Computed values

crystal; system; theory; minimum N-Ir internuclear distance [Å]; Bader partial charge on the N solute [e]; additional expansion perpendicular to the boundary plane vs. the clean boundary [Å]
N at the Σ5 (001) twist grain boundary in fcc Ir; interstitial, 1.35 solute atoms per nm²; r2SCAN; 1.93; -0.91; 0.05